Computed values

With transition-state theory on ωB97M-V//r²SCAN+rVV10, we obtain for Si3H8 adsorbed on dried amorphous SiO2, with strained, exposed Si and 1.4 free OH per nm² (1.45 nm² cell) (remark: not checked against measurements; one patch of a glass that a learned potential made; the slab has a lower form) an Arrhenius E_des for intact molecular desorption at 250 °C of 0.54 eV, a log10 of the molecular desorption rate constant in s⁻¹ at 150 °C of 10.6, a log10 of the molecular desorption rate constant in s⁻¹ at 250 °C of 11.9 and a log10 of the molecular desorption rate constant in s⁻¹ at 350 °C of 12.7. Calculations on HfCl4 adsorbed on a full inhibitor layer of pyrrole (bound by pyrrole → C4H4N* + ½ H2; 4.0 per nm²), less one molecule per cell, on bare Cu(111) slab (1.48 nm² cell) with transition-state theory on optB88-vdW//r²SCAN+rVV10 (remark: not checked against measurements; the inhibitors move aside, over an unknown barrier; with estimated vibrations) yield an Arrhenius E_des for intact molecular desorption at 250 °C of 1.76 eV, a log10 of the molecular desorption rate constant in s⁻¹ at 150 °C of -4.1, a log10 of the molecular desorption rate constant in s⁻¹ at 250 °C of -0.1 and a log10 of the molecular desorption rate constant in s⁻¹ at 350 °C of 2.6. With transition-state theory on r²SCAN+rVV10, we obtain for HfCl4 adsorbed on a full inhibitor layer of diethyl sulfide (bound by Et2S → C2H5S* + C2H5*; 2.5 per nm²), less one molecule per cell, on bare Ru(0001) slab (1.57 nm² cell) (remark: not checked against measurements; with estimated vibrations) an Arrhenius E_des for intact molecular desorption at 250 °C of 2.85 eV, a log10 of the pre-exponential factor for molecular desorption in s⁻¹ at 250 °C of 17.6, a log10 of the molecular desorption rate constant in s⁻¹ at 150 °C of -16.4, a log10 of the molecular desorption rate constant in s⁻¹ at 250 °C of -9.9 and a log10 of the molecular desorption rate constant in s⁻¹ at 350 °C of -5.5. Calculations on pentakis(dimethylamido)tantalum adsorbed on a full inhibitor layer of aniline (bound by aniline → C6H6N* + ½ H2; 2.0 per nm²), less one molecule per cell, on bare W(110) slab (1.48 nm² cell) with transition-state theory on optB88-vdW//r²SCAN+rVV10 (remark: not checked against measurements; with estimated vibrations) yield an Arrhenius E_des for intact molecular desorption at 250 °C of 1.21 eV, a log10 of the molecular desorption rate constant in s⁻¹ at 150 °C of 5.2, a log10 of the molecular desorption rate constant in s⁻¹ at 250 °C of 8.0 and a log10 of the molecular desorption rate constant in s⁻¹ at 350 °C of 9.8. Calculations on tricarbonyl(trimethylenemethane)ruthenium adsorbed on a full inhibitor layer of acetic acid (bound by AcOH + OH* → C2H3O2* + H2O; 3.9 per nm²) on amorphous Ta2O5 film surface with an areal OH density of 4.7/nm² (1.27 nm² cell) with transition-state theory on r²SCAN+rVV10 (remark: not checked against measurements; one patch of a glass that a learned potential made; the slab has a lower form; with estimated vibrations) yield an Arrhenius E_des for intact molecular desorption at 250 °C of 0.76 eV, a log10 of the pre-exponential factor for molecular desorption in s⁻¹ at 250 °C of 17.6, a log10 of the molecular desorption rate constant in s⁻¹ at 150 °C of 8.4, a log10 of the molecular desorption rate constant in s⁻¹ at 250 °C of 10.2 and a log10 of the molecular desorption rate constant in s⁻¹ at 350 °C of 11.4. With transition-state theory on r²SCAN+rVV10, we obtain for H2 adsorbed on bare tetragonal W2N(001), of the β-Mo2N type (1.46 nm² cell) (remark: not checked against measurements; the adsorbed molecule has a nearly broken bond; the slab has a lower form) an Arrhenius E_des for intact molecular desorption at 250 °C of 0.76 eV, a log10 of the pre-exponential factor for molecular desorption in s⁻¹ at 250 °C of 15.5, a log10 of the molecular desorption rate constant in s⁻¹ at 150 °C of 6.4, a log10 of the molecular desorption rate constant in s⁻¹ at 250 °C of 8.1, a log10 of the molecular desorption rate constant in s⁻¹ at 350 °C of 9.3 and a log10 of the molecular desorption rate constant in s⁻¹ at 450 °C of 10.2. With transition-state theory on optB88-vdW//r²SCAN+rVV10, we obtain for MoCl5 adsorbed on a full inhibitor layer of aniline (bound by aniline → aniline*; 1.8 per nm²) on bare Pt(111) slab (1.67 nm² cell) (remark: not checked against measurements; with estimated vibrations) an Arrhenius E_des for intact molecular desorption at 400 °C of 2.19 eV, a log10 of the molecular desorption rate constant in s⁻¹ at 250 °C of -2.9, a log10 of the molecular desorption rate constant in s⁻¹ at 400 °C of 1.8 and a log10 of the molecular desorption rate constant in s⁻¹ at 550 °C of 4.8. With transition-state theory on ωB97M-V//r²SCAN+rVV10, we obtain for H2 adsorbed on a full inhibitor layer of ethanol (bound by EtOH + OH* → C2H5O* + H2O; 4.1 per nm²) on amorphous TiO2 with 4.1 OH per nm² (1.46 nm² cell) (remark: r2SCAN+rVV10 missed its lab check on layers' densities and losses; one patch of a glass that a learned potential made) an Arrhenius E_des for intact molecular desorption at 250 °C of 0.02 eV, a log10 of the molecular desorption rate constant in s⁻¹ at 150 °C of 12.5, a log10 of the molecular desorption rate constant in s⁻¹ at 250 °C of 12.5, a log10 of the molecular desorption rate constant in s⁻¹ at 350 °C of 12.5 and a log10 of the molecular desorption rate constant in s⁻¹ at 450 °C of 12.5. With transition-state theory on HSE06-D3(BJ)//r²SCAN+rVV10, we obtain for bis(ethylcyclopentadienyl)ruthenium adsorbed on Cl-covered m-HfO2(-111) (terminal: 2.3 nm⁻², bridging: 6.9 nm⁻²) (1.31 nm² cell) (remark: not checked against measurements; includes the strain of a crowded layer) an Arrhenius E_des for intact molecular desorption at 250 °C of 0.75 eV, a log10 of the molecular desorption rate constant in s⁻¹ at 150 °C of 8.5, a log10 of the molecular desorption rate constant in s⁻¹ at 250 °C of 10.2, a log10 of the molecular desorption rate constant in s⁻¹ at 350 °C of 11.4 and a log10 of the molecular desorption rate constant in s⁻¹ at 450 °C of 12.2. Calculations on dichlorobis(cyclopentadienyl)hafnium adsorbed on a full inhibitor layer of acetylacetone (enol) (bound by Hacac + NH2* → C5H7O2* + NH3; 3.4 per nm²) on a-Si3N4 with 4.3 NH2/nm² and 4.3 NH/nm² (1.16 nm² cell) with transition-state theory on optB88-vdW//r²SCAN+rVV10 (remark: not checked against measurements; one patch of a glass that a learned potential made; the slab has a lower form; with estimated vibrations) yield an Arrhenius E_des for intact molecular desorption at 250 °C of 0.84 eV, a log10 of the molecular desorption rate constant in s⁻¹ at 150 °C of 7.6, a log10 of the molecular desorption rate constant in s⁻¹ at 250 °C of 9.6 and a log10 of the molecular desorption rate constant in s⁻¹ at 350 °C of 10.8. With transition-state theory on r²SCAN+rVV10, we obtain for isopropoxodimethylaluminium adsorbed on bare Mo(110) slab (1.12 nm² cell) an Arrhenius E_des for intact molecular desorption at 250 °C of 2.84 eV, a log10 of the pre-exponential factor for molecular desorption in s⁻¹ at 250 °C of 20.2, a log10 of the molecular desorption rate constant in s⁻¹ at 150 °C of -13.7, a log10 of the molecular desorption rate constant in s⁻¹ at 250 °C of -7.2, a log10 of the molecular desorption rate constant in s⁻¹ at 350 °C of -2.8 and a log10 of the molecular desorption rate constant in s⁻¹ at 450 °C of 0.3. With transition-state theory on r²SCAN+rVV10, we obtain for tricarbonyl(cycloheptatriene)molybdenum adsorbed on clean TiN(100) surface (1.16 nm² cell) (remark: not checked against measurements; the adsorbed molecule has a nearly broken bond) an Arrhenius E_des for intact molecular desorption at 250 °C of 2.28 eV, a log10 of the pre-exponential factor for molecular desorption in s⁻¹ at 250 °C of 19.4, a log10 of the molecular desorption rate constant in s⁻¹ at 150 °C of -7.8, a log10 of the molecular desorption rate constant in s⁻¹ at 250 °C of -2.6, a log10 of the molecular desorption rate constant in s⁻¹ at 350 °C of 0.9 and a log10 of the molecular desorption rate constant in s⁻¹ at 450 °C of 3.4. Calculations on MoCl5 adsorbed on a full inhibitor layer of (dimethylamino)trimethylsilane (bound by SiMe3(NMe2) + H* → SiC3H9* + C2H7N; 2.7 per nm²), less one molecule per cell, on amorphous Al2O3 film surface with an areal OH density of 7.2/nm² (1.11 nm² cell) with transition-state theory on optB88-vdW//r²SCAN+rVV10 (remark: not checked against measurements; one patch of a glass that a learned potential made; the slab has a lower form; with estimated vibrations) yield an Arrhenius E_des for intact molecular desorption at 400 °C of 1.57 eV, a log10 of the molecular desorption rate constant in s⁻¹ at 250 °C of 1.9, a log10 of the molecular desorption rate constant in s⁻¹ at 400 °C of 5.4 and a log10 of the molecular desorption rate constant in s⁻¹ at 550 °C of 7.5. Calculations on SiCl4 adsorbed on clean Si(100)-p(2×2) with buckled dimers (1.18 nm² cell) with transition-state theory on rev-vdW-DF2//r²SCAN+rVV10 (remark: this method missed its lab check on desorption) yield an Arrhenius E_des for intact molecular desorption at 250 °C of 0.31 eV, a log10 of the molecular desorption rate constant in s⁻¹ at 150 °C of 11.8, a log10 of the molecular desorption rate constant in s⁻¹ at 250 °C of 12.6 and a log10 of the molecular desorption rate constant in s⁻¹ at 350 °C of 13.0.